Calculated properties

[r2SCAN+rVV10] Cs2PbBr6 [#225]: field gradient Vzz (Cs) = 0.00 ×10²¹ V/m², field gradient Vzz (Pb) = 0.00 ×10²¹ V/m², field gradient Vzz (Br) = 38.3 ×10²¹ V/m², field gradient's asymmetry (Br) = 0.00, quadrupole coupling size (Br) = 286 MHz, highest NQR line (Br) = 143 MHz